According to HSE06-D3//r2SCAN+rVV10, BCl3 adsorbed on bare amorphous HfO2 (coverage 0.84 per nm², reacted: split into BCl2 (on Hf and O) and Cl (on Hf), 1 B-Cl bond opened) (remark: not checked against measurements; one small patch, and a learned potential made the glass; other products may be lower) has a reactive adsorption energy relative to the gas-phase molecule (negative = exothermic) of -3.53 eV.
According to RPBE-D3//r2SCAN+rVV10, NF$_3$ adsorbed at the bare (10$\bar{1}$0) facet of GaN (coverage 1.01 per nm², reacted: split into N2 (with N from the surface, on Ga) and 3 × F (on Ga), 3 F-N bonds opened) (remark: not checked against measurements; other products may be lower) has a reactive adsorption energy relative to the gas-phase molecule (negative = exothermic) of -9.24 eV.
According to rev-vdW-DF2//r2SCAN+rVV10, HCOOH on hydroxyl-covered β-Ga$_2$O$_3$(010), terminal OH density 5.8 nm⁻², bridging OH density 5.8 nm⁻² (coverage 0.73 per nm², reacted: split into CHO2 (on Ga) and H (on O), 1 O-H bond opened) (remark: not checked against measurements; other products may be lower) has a reactive adsorption energy relative to the gas-phase molecule (negative = exothermic) of -1.19 eV.
According to RPBE-D3//r2SCAN+rVV10, GaMe3 adsorbed on bare amorphous Al2O3 (coverage 0.90 per nm², reacted: split into GaC2H6 (on O) and CH3 (on Al), 1 Ga-C bond opened) (remark: not checked against measurements; one small patch, and a learned potential made the glass; other products may be lower) has a reactive adsorption energy relative to the gas-phase molecule (negative = exothermic) of -2.03 eV.
At the ωB97M-V//r2SCAN+rVV10 level, InMe3 adsorbed on β-Si3N4(0001) with 6.0 Cl and 6.0 NH per nm² (coverage 0.67 per nm², reacted: split into InC2H6Cl (with Cl from the surface, unbound) and CH3 (on Si), 1 In-C bond opened) (remark: not checked against measurements; other products may be lower) shows a reactive adsorption energy relative to the gas-phase molecule (negative = exothermic) of -1.30 eV.
At the RPBE-D3//r2SCAN+rVV10 level, SiMe3(OH) adsorbed on bare monoclinic ZrO2(-111) (coverage 0.75 per nm², reacted: split into SiC3H9O (on Zr) and H (on O), 1 O-H bond opened) (remark: not checked against measurements; other products may be lower) shows a reactive adsorption energy relative to the gas-phase molecule (negative = exothermic) of -1.77 eV.
At the RPBE-D3//r2SCAN+rVV10 level, SiH3(NiPr2) adsorbed on bare rutile SnO2(110) (coverage 0.78 per nm², reacted: split into SiC6H16N (on O) and H (on O), 1 Si-H bond opened) (remark: not checked against measurements; electrons probably enter the slab's conduction band, so it's sensitive to the cell and method; depends on the slab's thickness; other products may be lower) shows a reactive adsorption energy relative to the gas-phase molecule (negative = exothermic) of -3.61 eV.
At the r2SCAN+rVV10 level, MoCl$_5$ on the bare Ta-terminated θ-TaN(0001) surface (coverage 1.12 per nm², reacted: split into MoCl2 (on Ta) and 3 × Cl (on Ta), 3 Mo-Cl bonds opened) (remark: this method missed its lab check; the surface is metastable, as it has a lower form) shows a reactive adsorption energy relative to the gas-phase molecule (negative = exothermic) of -10.74 eV.